CuAu-ordered GaInSb₂; DFT (LDA); mean atomic volume: 31 Å³ per atom
NbLuO₄ (P2₁/c, No. 14); DFT-r2SCAN; mean atomic volume: 13 Å³ per atom
HfSe₃ (P2₁/m, No. 11); HSE06+D3(BJ) (remark: without LO-TO splitting); ω_max(Γ): 300 1/cm; vs measured: highest zone-centre phonon = 296 cm⁻¹ (type B, Ag diatomic stretching mode, Raman scattering)
AlNi₂Ge (P4/mmm, No. 123); r2SCAN-L; DOS within ~0.4 eV of E_F: 0.372 states/eV per atom